TaNbV₂O₁₀ (Amm2) / DFT-PBEsol (remark: doubtful) / mean electron effective mass: 1.03 electron masses
Rb₂Li₂PbO₄ (C2/m) / SCAN / mean electron effective mass: 0.46 electron masses
MgHg₂Zn₂Te₅ (Imm2) / PBEsol+D3(BJ)+U / mean electron effective mass: 0.06 electron masses
Cu₂ScInW₄O₁₆ (C2) / DFT-r2SCAN / mean electron effective mass: 2.38 electron masses
Mg2Sn2P3Sb (C2) / DFT-r2SCAN / mean electron effective mass: 0.15 electron masses
CaPb₃Te₂Br₄ (Pm) / DFT (LDA) / mean electron effective mass: 0.37 electron masses
RbCuS (P6₃/mmc) / DFT-r2SCAN / mean electron effective mass: 0.19 electron masses
Y₂VPO₈ (I-4m2) / DFT-r2SCAN / mean electron effective mass: 1.85 electron masses
CdBeSSe (P-4m2) / TASK / mean electron effective mass: 0.25 electron masses
SnZn₃TeSe₃ (Pm) / DFT-r2SCAN / mean electron effective mass: 0.31 electron masses
Ga₂BNP₂ (Cm) / rev-vdW-DF2 / mean electron effective mass: 0.35 electron masses
Rb2AcYSe4 (P2/m) / rMGGAC (remark: doubtful) / mean electron effective mass: 0.58 electron masses
In₂Se₅ (I4/m) / HLE16 / mean electron effective mass: 0.34 electron masses
HfSeH₂ (I4mm) / WC / mean electron effective mass: 0.41 electron masses
K2PBr5 (I4mm) / mBEEF / mean electron effective mass: 0.62 electron masses
HgGa₂Se₂ (R-3m) / DFT-r2SCAN / mean electron effective mass: 0.15 electron masses